| Crystal | Space group | System | Functional | Remark | Theoretical largest energy gap near the Fermi level [eV] | Theoretical ε(lowest unoccupied) − ε(highest occupied) [eV] | measured |
|---|---|---|---|---|---|---|---|
| α-TeO2 | P41212 | Ir substituting for Te, 25% Ir | hybrid DFT (HSE06) | doubtful: the run may have ended in a false, metastable or unconverged electronic or spin state | 1.573 | 0.000 | undoped TeO2 (α, P41212): optical gap 3.75 eV |